First-principles data

* a single Cu adatom on W(110) with Au in a quarter of its top layer: transition-state theory on PBEsol with r2SCAN+rVV10's prefactor (remark: not checked against measurements; the added element's arrangement is assumed; the prefactor is assumed, and may be tenfold off) atomic exchange rate per path, adatom with surface atom, at 25 °C 2200 s⁻¹, atomic exchange rate per path, adatom with surface atom, at 100 °C 140000 s⁻¹, atomic exchange rate per path, adatom with surface atom, at 250 °C 1.6e+07 s⁻¹, atomic exchange rate per path, adatom with surface atom, at 400 °C 2.2e+08 s⁻¹
* a single Mo adatom on Ta(110) with Pd in a quarter of its top layer: transition-state theory on PBEsol with r2SCAN+rVV10's prefactor (remark: not checked against measurements; the added element's arrangement is assumed; the prefactor is assumed, and may be tenfold off) atomic exchange rate per path, adatom with surface atom, at 25 °C 5.5e-06 s⁻¹, atomic exchange rate per path, adatom with surface atom, at 100 °C 0.023 s⁻¹, atomic exchange rate per path, adatom with surface atom, at 250 °C 310 s⁻¹, atomic exchange rate per path, adatom with surface atom, at 400 °C 61000 s⁻¹
* single adatom of Co on Cu(100) with one quarter of its top-layer sites taken by Si: transition-state theory on PBEsol with r2SCAN+rVV10's prefactor (remark: not checked against measurements; the adatom is metastable, as it's lower once it enters or rearranges the surface; the added element's arrangement is assumed; the prefactor is assumed, and may be tenfold off; only a scale, as the barrier is under 3 kT) atomic exchange rate per path, adatom with surface atom, at 250 °C 3.6e+11 s⁻¹, atomic exchange rate per path, adatom with surface atom, at 400 °C 6.4e+11 s⁻¹
* single adatom of Ru on Mo(110) with one quarter of its top-layer sites taken by Ag: transition-state theory on r2SCAN+rVV10 (remark: not checked against measurements; the adatom is metastable, as it's lower once it enters or rearranges the surface; the added element's arrangement is assumed; the prefactor is assumed, and may be tenfold off) atomic exchange rate per path, adatom with surface atom, at 25 °C 6.8e-12 s⁻¹, atomic exchange rate per path, adatom with surface atom, at 100 °C 4e-07 s⁻¹, atomic exchange rate per path, adatom with surface atom, at 250 °C 0.11 s⁻¹, atomic exchange rate per path, adatom with surface atom, at 400 °C 110 s⁻¹